First-principles data

| formula | space group | system | measured | method | remark | result |
|---|---|---|---|---|---|---|
| CuAu₅As | P4/mmm, tetragonal | (001) surface plane, sites: 1 | - | RPA, on RPBE's structures | relaxed again to a volume 9% larger than its try's | RPA adsorption energy of COOH 0.38 eV; RPA adsorption energy of HCOO 0.38 eV; random-phase approximation (RPA) relative adsorption energy ΔE_ad(COOH) − ΔE_ad(HCOO) 0.00 eV |
| Ba₂₄AuIn₁₆P₃₁ | P1, triclinic | carriers: holes | - | HSE06 | or more | HSE06 hole effective mass along the heaviest direction without SOC 50 m_e |
| ordered In₀.₅Al₁.₅Te₃ | P3₂, trigonal | (011̄2) surface plane | - | r2SCAN+rVV10 | may be polar | specific surface energy 0.6 J/m² |
| Pt₃Ge₂ | Ibam, orthorhombic | - | - | r²SCAN | - | calculated density 14.56 g cm⁻³; formation energy ΔE_cp relative to the most competing phases 91 meV per atom; cohesive energy of the solid 5.31 eV per atom; DOS at E_F 0.40 per eV per atom |
| zinc disulfide | Pa3̄, cubic | - | - | r²SCAN | - | net magnetic moment μ 0.0 μ_B/atom |
| Cs2In2Sb2As | P21/c | - | - | PBEsol | - | Wulff-averaged surface energy 0.26 J/m²; largest {hkl} Wulff area fraction 37 %; flatness of the crystal's equilibrium form 1.99; crystal elongation from the Wulff construction 1; equilibrium morphology sphericity 0.84; energy of formation of a 5 nm nanocrystal -0.318 eV per atom |
| La₈Ti₇IrNb₇WO₄₈ | P1, triclinic | - | - | r2SCANh | - | atomic volume 13 Å3/atom |
| AgCuBeSiTe4 | I-4 | - | - | HSE06 | - | heat of formation -0.2 eV per atom |
| Ca₃Ta₂O₈ | I4₁/a, tetragonal | - | - | r²SCAN | - | bulk modulus K 130 GPa |
| strontium pyroantimonate | Fd3̄m, cubic | - | Sr2Sb2O7 (weberite, Imma): band gap 4.0 eV | HSE06 | - | calculated band gap E_g 0.1 eV |
| Ru₂In₃ | I4/mmm, tetragonal | - | - | RPBE | on (001) | zero-charge potential calculated with the RPBE functional -1.68 V; double-layer capacitance (RPBE) 18.1 μF/cm² |
| KLiCu2Si4O12 | C2/m | - | - | HSEsol | - | heat of formation -2.2 eV per atom |
| ScTiNiSi2 | C2/m | (31-3) surface, no spin | - | r²SCAN | - | vacuum work function 4.0 eV |
| LiTlMg₂Zn₄S₈ | P4̄2m, tetragonal | - | - | r2SCAN+rVV10 | - | shear modulus μ 25 GPa; Young's modulus E 66 GPa |
| TaW₂Pd | P4/mmm, tetragonal | - | - | r²SCAN | - | atomic volume 16 Å3/atom |
| CsLi₃MgTe₃ | Cmme, orthorhombic | - | - | G₀W₀@r2SCAN (with r2SCAN's spin-orbit coupling added) | - | calculated minimum direct band gap (G0W0+SOC) 3.65 eV; calculated energy difference between the lowest direct and fundamental quasiparticle gaps (G₀W₀ including spin–orbit coupling) 0.00 eV |
| YHf2Re6 | Cmcm | (110) surface | - | r²SCAN | - | vacuum work function 4.0 eV |
| NiRu₄Cu₃H₂ | P3m1, trigonal | - | - | r²SCAN | - | bulk modulus K 216 GPa |
| CaGd₂O₃ | I4/mmm, tetragonal | - | - | r²SCAN | - | heat of formation -3.0 eV per atom |
| ScRu₃Be₂Al₆ | P6/mmm, hexagonal | (112̄1) surface plane | - | PBEsol | - | specific surface energy 2.0 J/m² |
| Si5As6O25 | P1 | - | - | HSE06 | - | calculated smallest direct gap 4.83 eV |
| Cs₂InAlF₆ | Fm3̄m, cubic | (111) surface plane, another cut | - | r2SCAN+rVV10 | may be polar | specific surface energy 0.6 J/m² |
| In8Ga7MoF32 | P-1 | - | - | r²SCAN | the magnetic order is undecided | net magnetic moment μ 0.1 μ_B/atom |
| Li₂Sn₃Br₈ | C2/m, monoclinic | - | - | HSEsol | - | atomic volume 32 Å3/atom |
| Sc3SiB5 | Cmcm | - | - | r²SCAN | - | calculated density 3.63 g cm⁻³; formation energy ΔE_cp relative to the most competing phases 114 meV per atom; cohesive energy of the solid 6.04 eV per atom; DOS at E_F 0.37 per eV per atom |
| Mo₂AlB₂ | P4/mbm, tetragonal | - | - | r²SCAN | - | net magnetic moment μ 0.0 μ_B/atom |
| Ir₂Zn | P3̄m1, trigonal | - | - | r2SCAN+rVV10 | - | calculated band gap E_g 0.0 eV |
| CuNiVO4 | Cmcm | (010) surface, slab: large | - | the study of adsorption in HSE06+D4 (starting from r2SCAN+rVV10's structures) | - | ΔE_ads(CO) at the HSE06-D4 level -0.77 eV |
| BiAlTeO₆ | P3̄1c, trigonal | - | - | HSE06 | - | calculated smallest direct gap 4.00 eV |
| Pt₅SnSi | P4/mmm, tetragonal | - | - | r²SCAN | - | calculated density 16.72 g cm⁻³; formation energy ΔE_cp relative to the most competing phases -13 meV per atom; cohesive energy of the solid 5.76 eV per atom; DOS at E_F 0.14 per eV per atom |
| TlCuMg₂₃Cd₇S₃₂ | Cm, monoclinic | (010) surface plane | - | r²SCAN | - | specific surface energy 0.6 J/m² |
| Ba2MnPt2 | P-3m1 | - | - | r2SCAN+rVV10 | - | net magnetic moment μ 0.0 μ_B/atom |